We ran r²SCAN on Ca4AgSnN2 (Amm2) and found that its energy of formation is -0.80 eV per atom. We ran PBEsol on CsCaBiBr6 (P312) and found that its volume is 41.8 Å³ per atom. We ran PBEsol on Pt5Rh3 (R-3m) and found that its volume is 14.5 Å³ per atom. When CaTiIrAl (P4/nmm) (under biaxial strain of -0.5% in the (110) plane) is calculated with SCAN+rVV10, the volume is 16.8 Å³ per atom.